First-principles data

| formula | functional | remark | result |
|---|---|---|---|
| Ge, doped with 10^18.1 cm⁻³ Al, grown at 650 °C with 10^−1 bar of hydrogen, annealed at 300 °C | VASP (PBEsol with hybrid band edges) | an upper limit | log10 of the number of compensating elementary charges per cm³ 12 |
| Ta-doped WS2 (10^20.35 cm⁻³) grown at 700 °C with an anion share of 0.1 | VASP (PBEsol) | an upper limit | log10 of the number of compensating elementary charges per cm³ 12 |
| beryllium-doped GaAs containing 40 mol% GaP, with a dopant concentration of 10^17.15 cm⁻³, grown at 600 °C and anion share 0.4 | HSE (33% exact exchange) defect energies in mass action | an upper limit | log10 of the number of compensating elementary charges per cm³ 12 |
| GaAs, doped with 10^17 cm⁻³ Zn, grown at 700 °C with anion share 0.4 | HSE (33% exact exchange) defect energies in mass action | an upper limit | log10 of the number of compensating elementary charges per cm³ 12 |
| Ag-doped SnSe (10^17 cm⁻³) grown at 300 °C with an anion share of 1 | VASP (PBEsol) | an upper limit | log10 of the number of compensating elementary charges per cm³ 12 |
| 4H-SiC, doped with 10^17.7 cm⁻³ Al, grown at 1200 °C with anion share 0.8 | HSE06 defect energies in mass action | an upper limit | log10 of the number of compensating elementary charges per cm³ 12 |
| diamond (C) containing 10^19.5 B atoms/cm³ after growth at 1700 °C | HSE (25% exact exchange, 33% in cubic BN) defect energies in mass action | an upper limit | log10 of the number of compensating elementary charges per cm³ 12 |
| Nb-doped MoTe2 (10^19.8 cm⁻³) grown at 550 °C with an anion share of 0.7 | Our DFT code (r²SCAN) | an upper limit | log10 of the number of compensating elementary charges per cm³ 12 |
| germanium–silicon with 40% silicon content, grown at 900 °C and doped with boron to 10^17.2 atoms/cm³ | VASP (PBEsol with hybrid band edges) | an upper limit | log10 of the number of compensating elementary charges per cm³ 12 |
| P-doped ZnTe (10^16.9 cm⁻³) grown at 400 °C with an anion share of 0.3 | VASP (PBEsol) | an upper limit | log10 of the number of compensating elementary charges per cm³ 12 |
| MoS2, doped with 10^20.67 cm⁻³ Nb, grown at 1100 °C with anion share 0.95 | VASP (PBEsol with hybrid band edges) | an upper limit | log10 of the number of compensating elementary charges per cm³ 12 |
| Be-doped diamond (C) with a dopant concentration of 10^19 cm⁻³, annealed at 600 °C after growth at 1100 °C and a hydrogen pressure of 10^−1 bar | VASP (PBEsol) | hydrogen from H2 or its compound with the anion, whichever gives it the lower chemical potential; an upper limit | log10 of the number of compensating elementary charges per cm³ 12; log10 of the solid solubility limit in atoms/cm³ 10.00 |
| GaAs, doped with 10^17.2 cm⁻³ Mg, grown at 520 °C with anion share 0.6 | HSE (33% exact exchange) defect energies in mass action | an upper limit | log10 of the number of compensating elementary charges per cm³ 12 |
| Ge:Ga ([Ga] = 10^19.92 cm⁻³) grown at 800 °C | HSE (25% exact exchange in Si, 33% in Ge) defect energies with mass action | an upper limit | log10 of the number of compensating elementary charges per cm³ 12 |
| P-doped WSe2 (10^17.5 cm⁻³) grown at 1025 °C with an anion share of 0.5 | VASP (PBEsol) | an upper limit | log10 of the number of compensating elementary charges per cm³ 12 |
| cubic BN, doped with 10^18.78 cm⁻³ Be, grown at 1700 °C with anion share 1 | Our DFT code (r²SCAN) | an upper limit | log10 of the number of compensating elementary charges per cm³ 12 |